DFT results

Sc₂N in I4₁/amd; PBEsol; density of states within about 0.2 eV of the Fermi level 0.982 states/eV per atom; shear modulus (Hill average) 79.39 GPa; Young's modulus (Hill average) 194.9 GPa; Drude plasma energy (mean over directions) 2.784 eV; Drude plasma energy (in the basal plane) 2.480 eV; Drude plasma energy (along c) 3.310 eV
Hf2GaC in R3m; r2SCAN+SOC; density of states within about 0.2 eV of the Fermi level 0.243 states/eV per atom; mean Fermi velocity 6.383 10⁵ m/s
ZrTiNi₂Cu₂In₂ in P4̄m2, constrained to the ZrTiPd₂Cu₂In₂ lattice; LDA; density of states within about 0.2 eV of the Fermi level 0.551 states/eV per atom
ZrAgGa₂ in P4/mmm, under an applied pressure of 1.5 GPa; rev-vdW-DF2; density of states within about 0.2 eV of the Fermi level 0.362 states/eV per atom; mean Fermi velocity 6.234 10⁵ m/s
SrAu₂Al₂ in I4/mmm; rev-vdW-DF2; density of states within about 0.2 eV of the Fermi level 0.499 states/eV per atom
La3Sb2Te in P-3m1, on the lattice of Y3Sb2Te; HSE06; density of states within about 0.2 eV of the Fermi level 0.270 states/eV per atom
NbZr3 in Pmm2, on the lattice of HfZr3; sX-LDA; density of states within about 0.2 eV of the Fermi level 1.301 states/eV per atom; mean Fermi velocity 3.745 10⁵ m/s
Ta₅Al in Cmmm; PBEsol; density of states within about 0.2 eV of the Fermi level 0.924 states/eV per atom; shear modulus (Hill average) 63.10 GPa; Young's modulus (Hill average) 170.6 GPa; Drude plasma energy (mean over directions) 4.524 eV; resistivity times mean free path, ρλ (mean over directions) 9.734 10⁻¹⁶ Ω m²; Poisson's ratio (Hill average) 0.352
L10 PtCd; LDA; density of states within about 0.2 eV of the Fermi level 0.261 states/eV per atom; mean Fermi velocity 10.44 10⁵ m/s
Zr₃MoRu₂ in P4/mmm; r2SCAN; density of states within about 0.2 eV of the Fermi level 0.664 states/eV per atom
Au₃In in Pmmn, under an applied pressure of 9 GPa; PBEsol; density of states within about 0.2 eV of the Fermi level 0.287 states/eV per atom
ZrTa₂C₂ in Immm; HISS; density of states within about 0.2 eV of the Fermi level 0.244 states/eV per atom
CaAuAs in P6̄m2, uniaxial strain ∥ [11̄00]: +4.5%, transverse dimensions constant; r2SCAN+D3(BJ)-ATM+SOC; density of states within about 0.2 eV of the Fermi level 0.223 states/eV per atom; mean Fermi velocity 3.975 10⁵ m/s; energy relative to the unstrained cell 19.81 meV/atom; uniaxial stress, positive in tension 5.971 GPa
ScHf2N2 in Immm, on the lattice of ScTi2N2; r2SCAN-L; density of states within about 0.2 eV of the Fermi level 0.517 states/eV per atom
Y₄Ru₃Pd in P4/mmm; rMS-RPBEl; density of states within about 0.2 eV of the Fermi level 0.530 states/eV per atom
Nb₃S₅Se in P3m1; HSE06+D3(BJ); density of states within about 0.2 eV of the Fermi level 0.695 states/eV per atom
NbNiPt in C2/c; v2-sregTM; density of states within about 0.2 eV of the Fermi level 0.709 states/eV per atom
Pd₄Au₃Al in I4/mmm; HSE06; density of states within about 0.2 eV of the Fermi level 0.151 states/eV per atom
Ti₃Ru₄Al in Pmmm; WC; density of states within about 0.2 eV of the Fermi level 0.371 states/eV per atom
MgTi₂Ta in Cmmm, constrained to the MgSc₂Ta lattice; r2SCAN+SOC; density of states within about 0.2 eV of the Fermi level 0.850 states/eV per atom; mean Fermi velocity 2.329 10⁵ m/s
V₂Pt₃Zn in P4/mmm, under uniaxial strain of -1.5% in the [001] direction; r2SCAN; density of states within about 0.2 eV of the Fermi level 0.580 states/eV per atom; energy relative to the unstrained cell 2.508 meV/atom; uniaxial stress, positive in tension -3.755 GPa
BaSrPt₂As₂ in P3̄m1; PBEsol; density of states within about 0.2 eV of the Fermi level 0.691 states/eV per atom; shear modulus (Hill average) 33.01 GPa; Young's modulus (Hill average) 86.86 GPa; elastic constant C11 160.3 GPa; elastic constant C12 94.48 GPa; elastic constant C13 39.82 GPa
Sn₂CSi₅ in P4̄2m; HISS; density of states within about 0.2 eV of the Fermi level 0.064 states/eV per atom; shear modulus (Hill average) 64.91 GPa; Young's modulus (Hill average) 159.9 GPa; elastic constant C11 160.3 GPa; elastic constant C12 68.70 GPa; elastic constant C13 65.21 GPa
beta-MoNi₄; HISS; density of states within about 0.2 eV of the Fermi level 0.544 states/eV per atom